Task: estimate the optB88-vdW//r2SCAN+rVV10 result for the reaction MoCl5 → MoCl4* + Cl* at a full inhibitor layer of imidazole (bound by imidazole → C3H3N2* + ½ H2; 3.9 per nm²) on bare TiN(100) (1.78 nm² cell) (remark: not checked against measurements; from a constrained structure, not a true saddle).
Answer: ETS relative to the separated reactants -1.81 eV and increase in TS energy caused by the inhibitor, relative to the uninhibited surface, each at its best site 3.26 eV